- BaAuZn₂Al intermetallic (No. 107): r2SCAN resistivity–mean free path product along the worst axis 24.3 ×10⁻¹⁶ Ω m²
- Y7BCl12 (R-3): r2SCAN+rVV10 N(E_F) 0.27 per eV per atom
- radium platinum sulfide (RaPt₂S₄) (No. 11): r2SCAN electron DOS effective mass 2.2 m_0, effective conduction band density of states (300 K) 8.4e+19 per cm³, energy difference between the first and second conduction bands 0.40 eV, effective mass of holes 1.8 m_0, hole DOS mass m_dh 3.1 m_0, effective valence band density of states (300 K) 1.4e+20 per cm³
- CaPd₅In₇ intermetallic (No. 44): r2SCAN 4d orbital population per Pd atom (occupied states) 9.4, E_F-referenced center of mass of the occupied Pd 4d partial DOS -3.05 eV, 5s orbital population per In atom (occupied states) 1.1, E_F-referenced center of mass of the occupied In 5s partial DOS -5.72 eV, 5p orbital population per In atom (occupied states) 2.1, E_F-referenced center of mass of the occupied In 5p partial DOS -3.28 eV
- Ti4Ta2Ge5 (Ibam): r2SCAN perceptual lightness L* 77, a* value -2, colour coordinate b* 5, metric chroma C*_ab 5
- nickel silicide (NiSi₃) (No. 11): r2SCAN V_zz(Ni) 0.56 ×10²¹ V/m², EFG asymmetry parameter η at the Ni site 0.62, magnitude of the Ni quadrupole coupling constant 2.18 MHz, position of the highest-frequency peak in the nickel NQR spectrum 1.16 MHz
- yttrium zirconium fluoride (YZr₃F₁₅) (No. 2): r2SCAN ⟨V_Bader⟩(Y) 11.5 Å3, ⟨V_Bader⟩(Zr) 9.5 Å3, ⟨V_Bader⟩(F) 14.0 Å3
- BaAg2Zn5 (Immm): r2SCAN E_f -0.1 eV/atom
- lithium hafnium ruthenium oxide (Li₄HfRuO₆) (No. 5): r2SCAN m_h* along a 2.2 m_0, effective hole mass parallel to b 23 m_0
- lithium silver protactinium selenide (Li₂AgPaSe₄) (No. 10): r2SCAN V_zz(Ag) 1.39 ×10²¹ V/m², EFG asymmetry parameter η at the Ag site 0.88
- Cl₂Cu₂Se (No. 15): r2SCAN perceptual lightness L* 65, a* value -6, colour coordinate b* 20, metric chroma C*_ab 21
- CrMnPd14 (P4/mmm): r2SCAN 3d orbital population per Cr atom (occupied states) 4.8, E_F-referenced center of mass of the occupied Cr 3d partial DOS -1.98 eV, 3d orbital population per Mn atom (occupied states) 5.4, E_F-referenced center of mass of the occupied Mn 3d partial DOS -2.89 eV, 4d orbital population per Pd atom (occupied states) 9.3, E_F-referenced center of mass of the occupied Pd 4d partial DOS -2.62 eV